DFT results

With DFT-r2SCAN, we obtain for a Ga atom (bonded to 5 O; 3.47 Å from the defect) at an O vacancy (charge +2; the missing O was bonded to 3 In; nearest metals In at 1.9 Å, In at 2.3 Å, In at 2.3 Å, Ga at 3.0 Å and Ga at 3.5 Å) in a-InGaZnO4 (cooling rate 3 K/ps) (remark: such values missed their lab check; a learned potential made the glass) a ⁷¹Ga quadrupolar coupling constant C_Q of 11.6 MHz and an asymmetry η_Q of the quadrupole coupling tensor of 0.72.